DFT results

0.25 ML O(hcp)/Ru(0001)-(2×2), C atom (bonded to H and 2 C) of intact adsorbed Pt(MeCp)Me3, surface concentration Γ = 0.99 nm⁻² by r2SCAN+rVV10 (remark: partly dissociated, with a bond stretched by over 18%) -> carbon–hydrogen bond length 1.08 Å, min. C-C bond distance 1.36 Å, maximum C–C bond length 1.46 Å, height above the topmost non-hydrogen atom of the adsorbate-free surface 1.6 Å